First-principles data

Crystal	System	Theory	Ga-N Wiberg bond order (bond to the leaving group)	Intrinsic atomic orbital charge on the central Ga [e]	Intrinsic atomic orbital charge on the leaving N [e]
second TS of F⁻-induced Ga–N bond scission in aqueous GaF2(H2O)-NHGa(OH)2(H2O) (a molecular model of GaN)	3 further explicit waters, etchant at 1 mol/L, a path on which the metal first binds the new group; at this point: Ga-N breaks	ωB97M-V/SMD//B3LYP-D4	0.10	1.45	-0.99